ordered Mg0.5Zn0.5O (space group No. 26), Pb substituting for Mg (Pb_Mg), an ordered alloy; DFT (r2SCAN); Bader charge of the Pb atom (defect charge +2) 1.99 e; Bader charge of the Pb atom (defect charge +1) 1.57 e; Bader charge of the Pb atom (defect charge 0) 1.26 e
adatom of Al on free-standing puckered monolayer GeSe; dielectric-dependent range-separated hybrid r2SCAN (remark: the same atoms are lower as another defect; such values missed their lab check); transition level above valence band (+1/0) 1.30 eV; transition level below conduction band (+1/0) 1.35 eV; transition level relative to the vacuum level (+1/0) -4.21 eV; transition level above valence band (0/-1) 1.62 eV; transition level below conduction band (0/-1) 1.03 eV; transition level relative to the vacuum level (0/-1) -3.89 eV
P-for-Zr substitution in amorphous ZrB2, mean over sites; RPBE on r2SCAN geometries (remark: not checked against measurements; a learned potential made the glass; some hops end in hardly any well; sites were chosen for an easy hop of the host's atom); barrier to hop into a neighbouring Zr vacancy 0.48 eV
HfZrO4 (space group Pc), Sr on Hf's site next to a vacancy of O, polar orthorhombic phase, Hf and Zr in alternate (001) planes, charge +1, spin 1/2, on the O site with 2 Hf and 1 Zr at a mean 2.11 Å, about C1 symmetry, nucleus: Sr with 7 O at 2.30 to 2.72 Å, part of the defect, 2.65 Å from the atom with the most spin; DD-PBE0 on HSE06 geometries (remark: this charge is never the stable one; the isotropic part lacks core polarization); isotropic ⁸⁷Sr hyperfine coupling a -1.99 MHz; axial ⁸⁷Sr hyperfine coupling b (A∥ = a + 2b) -1.68 MHz
Zn_Al in RuAl(110) (Al/Ru-terminated, site depth 2.1 Å); rev-vdW-DF2 (remark: this method missed its lab check on pure metals); substitution energy (Zn taken from solid Zn, Al returned to solid Al) 1.63 eV; segregation energy (from the like site 4.2 Å deep, negative if this site is favored) 0.00 eV
a-In–Ga–Zn–O with cation ratio In:Ga:Zn = 1:3:6, O atom (bonded to 1 Ga and 2 Zn; to 1 Ga and 3 Zn without the defect; 2.78 Å from the defect) at interstitial H (charge -1; as a hydroxyl; nearest metals Zn at 2.3 Å, Zn at 2.3 Å, Zn at 2.6 Å, Zn at 2.7 Å and In at 2.8 Å); HSE06 on r2SCAN geometries (remark: such values missed their lab check; a learned potential made the glass; metals trap two of the electrons, and in HSE06 such forms are almost never as stable as charge +1); quadrupole coupling C_Q of ¹⁷O 4.53 MHz
gas-phase dissociative ionization e⁻ + GeCl3(NHMe) → GeCl2(NHMe) + Cl⁺ + 2 e⁻; CCSD(T)//ωB97X-D3(BJ) (remark: not checked against measurements); thermochemical threshold energy at 0 K 16.79 eV
amorphous HfO2 with 6.7 OH per nm², C atom (in C4H10O3P; bonded to 2 H, C and P) of reacted BuPO3H2 (split into C4H10O3P (on Hf) and H (on O)), coverage 0.42 per nm²; PBEsol ΔSCF on r2SCAN+rVV10 geometries (remark: its lab check passed, but had no case like this; one small patch, and a learned potential made the glass; other products may be lower); core-level C 1s binding energy (from the vacuum level of the adsorbate-free surface, calibrated to one measured line) 289.49 eV
electron-impact ion-pair formation from gas-phase Mo(C6H6)(CO) producing Mo(CO)⁻ and C6H6⁺; CCSD(T)//ωB97X-D3(BJ) (remark: not checked against measurements; some of this molecule's thresholds have a large triples correction; a ground state's spin is unsure); thermochemical threshold energy at 0 K 11.23 eV
4H-SiC (space group P63mc), P on Si's site next to a vacancy of C, on the hexagonal site of Si and the quasi-cubic site of C, net spin 0 μB at charge +3 and 1 μB at charge +2, in a metastable form at charge +2; HISS + one-dimensional multiphonon theory with HSE06 coupling (remark: the pair isn't bound at some charges; the repulsion is overstated; such values missed their lab check badly, and real capture can be far faster); direct multiphonon capture cross-section at 300 K (hole capture at charge +2) 1.6e-19 cm²
amorphous Ga-Zn-O with Ga:Zn = 1:1, O atom (bonded to 1 Ga and 2 Zn; 2.64 Å from the defect) at an O vacancy (charge 0; the missing O was bonded to 2 Ga and 1 Zn; nearest metals Zn at 1.4 Å, Ga at 1.7 Å, Ga at 3.0 Å, Ga at 3.1 Å and Ga at 3.4 Å); DFT (r2SCAN) (remark: such values missed their lab check; a learned potential made the glass); quadrupole coupling C_Q of ¹⁷O 4.53 MHz; field-gradient asymmetry η 0.28
interstitial O atom in the vicinity of the a-HfO2/a-InGa3Zn2O8 interface, 3.4 Å into the amorphous HfO2 from interface 2, bonded to 2 Hf + 1 O at charge +2, bonded to 3 Hf at charge -2; DFT (r2SCAN) (remark: one site in one model; one charge is only metastable; the glass itself may hold the carrier; includes a wider rearrangement of the stack; not converged with the cell's size; the same calculation in HSE06 missed its lab check); transition level above valence band of amorphous InGa3Zn2O8 (+2/+1) -0.13 eV
alpha-Al2O3 (space group No. 167), complex of C substituting for O and C substituting for O (C_O–C_O), in its lowest form at each charge; hybrid DFT (HSE06) (remark: the supercell may bias an open shell's anisotropy; not checked against measurements); lowest principal value of the elastic dipole (positive if it expands the crystal) (charge 0) 1.5 eV; middle principal value of the elastic dipole (positive if it expands the crystal) (charge 0) 19.5 eV; highest principal value of the elastic dipole (positive if it expands the crystal) (charge 0) 22.2 eV
amorphous In-Zn-O with In:Zn = 1:2, metal atom (of those within 4 Å) whose 1s level changes most at an O vacancy (charge +2); r2SCAN ΔSCF (remark: not checked against measurements; a learned potential made the glass; without the cell's charged background, about 0.2 eV higher per unit of positive charge; some sites aren't minima in HSE06; some sites include a lasting rearrangement of the glass); core-level In 3d binding-energy shift (relative to its element's mean in the defect-free film, mean over 9 sites where that is In) 0.30 eV; core-level In 3d binding-energy shift (relative to its element's mean in the defect-free film, lowest of 9 sites where that is In) -0.06 eV; core-level In 3d binding-energy shift (relative to its element's mean in the defect-free film, highest of 9 sites where that is In) 0.55 eV
Ti(0001) (clean surface), N atom (in H3N2; bonded to 2 H and N, and to Ti of the surface) of the adsorbed product of the step N2H4 → NHNH2* + H* (N2H4 dissociates at a bond to H), coverage 0.84 per nm²; r2SCAN on r2SCAN+rVV10 geometries (remark: the product may have lower forms); Bader charge of N (ground state) -0.92 e; Bader charge of N (with the core hole, counting its charge) -1.09 e; adsorbate's gain of Bader electrons with the core hole (which overstates the charge transfer) 0.64
amorphous Ga-Zn-O with Ga:Zn = 1:2, O atom (bonded to 2 Ga and 1 Zn at 1.83 to 1.96 Å), defect-free, quenched sample 4; DFT (r2SCAN) (remark: such values missed their lab check; a learned potential made the glass); quadrupole coupling C_Q of ¹⁷O 5.60 MHz; field-gradient asymmetry η 0.20
Si_C near the nitrided SiO2/4H-SiC(11-20) interface, 3.8 Å into the 4H-SiC from interface 2, at a site bonded to 4 Si; DFT (r2SCAN) (remark: one site in one model; the same calculation in HSE06 missed its lab check); effective correlation energy U (charge +1) 0.52 eV
reaction Ru(PhEt)(chd)* + O* → Ru(cyclo[CH2CHCHCHCHCH])(PhEt)* + OH* on Ru(10-15) precovered with 5.9 O per nm², 1.69 nm² cell, PhEt: ethylbenzene, chd: 1,3-cyclohexadiene; r2SCAN+rVV10//rev-vdW-DF2 (remark: the same calculation in rev-vdW-DF2 missed its lab check on clean surfaces' barriers; the barrier may be far too high, as the path may not begin at the reactant's lowest pose; the layer rearranges into a higher form than its reference, and a lower one may exist; the search may have missed a lower arrangement of the layer; a lower path, on which other bonds change too, may exist; the clean surface was searched harder than the layer; only an estimate, as no saddle converged; the clean surface's cell may differ in width); energy of the transition state less that on the clean surface, both relative to the gas 3.24 eV
reaction Hf(HCl)(NH2)CpCl* → Hf(NH2)CpCl* + HCl* on Hf/N-terminated HfN(100); rev-vdW-DF2 (remark: a reactant or product has no intact minimum); Hf-Cl distance in the transition state (breaking bond) 4.00 Å; magnitude of the transition state's imaginary frequency (rigid slab) 20 cm-1; net Bader charge on the adsorbate in the transition state -1.72 e; zero-point correction to the forward barrier 0.00 eV
inward diffusion of O at the Co/Si-terminated CoSi2(110) surface, 1.2 O atoms/nm², from its most stable site up to 2.15 Å deep to that 2.15 to 4.3 Å deep; rev-vdW-DF2 (remark: not checked against measurements; not the effective barrier, as the route passes a lower minimum that would trap the atom); energy of the saddle point relative to the starting site (without zero-point energy) 0.60 eV
dissociation of adsorbed SiFN(CH3)2 into adsorbed N(CH3)2 and SiF on Si-terminated ZrSi2(021) (lattice parameters c < a < b); optB88-vdW//rev-vdW-DF2 (remark: the same calculation in rev-vdW-DF2 missed its lab check); activation barrier from the adsorbed reactant 0.56 eV
HF attack on SiH3-Br with Si–Br cleavage in water, 3 further explicit waters, etchant at 1 mol/L, associative path; ωB97M-V/SMD//B3LYP-D4 (remark: this method missed its lab check; no saddle was found, so a constrained structure stands in for it); Gibbs energy of the second transition state relative to the separated reactants (Si-Br breaks, 25 °C) -6.9 kJ/mol
a-In–Ga–Zn–O with cation ratio In:Ga:Zn = 1:3:2, O atom (bonded to 1 In, 1 Ga and 2 Zn at 1.81 to 2.48 Å), defect-free, quenched sample 8; HSE06 on r2SCAN geometries (remark: such values missed their lab check; a learned potential made the glass); quadrupole coupling C_Q of ¹⁷O -2.62 MHz
Al-O cleavage by aqueous HO2⁻ (O-O bond preserved) in an Al(OH)2(H2O)-OAl(OH)2(H2O) cluster representing Al2O3, 3 further explicit waters, etchant at 1 mol/L, a path on which the metal first binds the new group; ωB97M-V/SMD//B3LYP-D4 (remark: this method missed its lab check; the change with temperature is unreliable; the metal has fewer neighbors than in many solids, so may react far more easily than its film; the metal may hold too few waters; ωB97M-V's barriers on metals are below measured ones; forms with a further bridge, which can be much lower, were left out); Gibbs energy barrier at 80 °C (largest rise from the reactants or any minimum reached first) 42.5 kJ/mol; log10 of the Eyring rate per bond in s⁻¹ (80 °C, 1 mol/L of etchant) 6.6
wurtzite GaN (space group No. 186), complex of Ca substituting for Ga and Mn substituting for Ga (Ca_Ga–Mn_Ga), charge -1, spin 2, about Cs symmetry, nucleus: Ga with 4 N at 1.91 to 1.97 Å, 3.22 Å from the atom with the most spin, mean of 2 alike; DD-PBE0 on HSE06 geometries; net spin on the atom (in its Voronoi cell) 0.014 electrons
the reaction Ni(Me-amd)2* → Ni(Me-amd)* + Me-amd* on Al/Ni-terminated NiAl(110) precovered with 2.4 Me-amd per nm², 1.64 nm² cell, Me-amd: N,N'-dimethylacetamidinate; RPBE//rev-vdW-DF2 (remark: an adsorbed state may be short-lived; the barrier may be far too high, as the path may not begin at the reactant's lowest pose; the saddle has no imaginary mode on a rigid slab; the reactant is unbound in this method, so this means little); activation barrier from the adsorbed reactant 0.06 eV
amorphous In-Zn-O with In:Zn = 1:1, O atom (bonded to 2 In and 2 Zn at 2.00 to 2.23 Å), defect-free, quenched sample 6; HSE06 on r2SCAN geometries (remark: such values missed their lab check; a learned potential made the glass); quadrupole coupling C_Q of ¹⁷O -1.68 MHz
Mo (space group No. 229), Ti-F complex (substitutional Ti and off-center substitutional F on two Mo sites), 108-site supercell, 2.06 Å apart, on lattice sites 3.15 Å apart, sharing 4 host neighbours, F beside 4 Mo; DFT (r2SCAN); change in the relaxation volume on pairing 0.4 Å³; largest displacement of a host atom 0.08 Å; Bader charge of Ti 1.21 e; shortest Ti-Mo distance 2.69 Å; displacement of Ti off the lattice site 0.09 Å; Bader charge of F -0.81 e
amorphous In-Ga-O with In:Ga = 2:1, O atom (neighbours Ga at 1.86 Å (which has 3 O), In at 2.06 Å (5 O), In at 2.11 Å (5 O); 2.39 Å from the defect) at an O vacancy (charge 0; the missing O was bonded to 2 In and 1 Ga; nearest metals Ga at 1.6 Å, In at 1.9 Å, In at 2.6 Å, Ga at 3.1 Å and In at 3.6 Å); r2SCAN ΔSCF (remark: not checked against measurements; a learned potential made the glass); core-level O 1s binding-energy shift (relative to its element's mean in the defect-free film) -0.26 eV
SiO2(101)-supported Ta_4 (α-cristobalite phase, 2.4 –OSiMe3 and 2.4 –OH per nm² of surface); r2SCAN+rVV10 (remark: this method missed its lab check; reactions weren't searched for, so a lower one may exist); energy of a form that breaks surface bonds, relative to the lowest intact form -5.24 eV
O diffusion along the coherent interface of Cu(111) with two sheets of h-BN, matched at 1:1 surface cells, rotated by 0°, BN strained by 0.7% and 0.7%; RPBE+D4 (remark: the same calculation in r2SCAN missed its lab check; an idealized interface); segregation energy from its most stable site in bulk Cu (negative if bound) -2.43 eV
β-Si3N4 (space group P63/m), Tc on Si's site, net spin 1 μB at charge -2 and 0 μB at charge -3, in a metastable form at charge -3; DFT (r2SCAN) (remark: one charge is never the lowest (negative U); one charge would lose its carrier to a band); mass-weighted displacement ΔQ between the charge states (-2/-3) 3.09 amu^½ Å; largest displacement of an atom between the charge states (-2/-3) 0.28 Å